V2ZrO4 [P4_122] / r2SCAN+U / largest altermagnetic splitting 0.14 eV / mean altermagnetic splitting 0.022 eV / lead of the best altermagnetic order over the best other 19.7 meV per magnetic atom
MnSO4 [Cmcm] / r2SCAN+U / largest altermagnetic splitting 0.06 eV / mean altermagnetic splitting 0.011 eV / lead of the best altermagnetic order over the best other 0.7 meV per magnetic atom
Mn2SiTeF6 [Fdd2] / r2SCAN+U / largest altermagnetic splitting 0.12 eV / mean altermagnetic splitting 0.031 eV / lead of the best altermagnetic order over the best other 0.7 meV per magnetic atom
Sr2N3H [I4_1md] / DFT (r2SCAN) / largest altermagnetic splitting 0.43 eV / mean altermagnetic splitting 0.072 eV / lead of the best altermagnetic order over the best other 45.9 meV per magnetic atom
NbFeCaSrO6 [C2/c] / DFT (r2SCAN) / largest altermagnetic splitting 0.50 eV / mean altermagnetic splitting 0.106 eV / lead of the best altermagnetic order over the best other 20.8 meV per magnetic atom
ferrous titanate [Cc] / r2SCAN+U / largest altermagnetic splitting 0.07 eV / mean altermagnetic splitting 0.019 eV / lead of the best altermagnetic order over the best other 1.3 meV per magnetic atom
V3Li2O5 [P4_2/m] / r2SCAN+U / largest altermagnetic splitting 0.27 eV / mean altermagnetic splitting 0.059 eV / lead of the best altermagnetic order over the best other 44.8 meV per magnetic atom
Cu4SiO6 [I-42d] / r2SCAN+U / largest altermagnetic splitting 0.78 eV / mean altermagnetic splitting 0.174 eV / lead of the best altermagnetic order over the best other -2.8 meV per magnetic atom
norbergite-type Fe3BO6 / r2SCAN+U / largest altermagnetic splitting 0.19 eV / mean altermagnetic splitting 0.027 eV / lead of the best altermagnetic order over the best other 5.1 meV per magnetic atom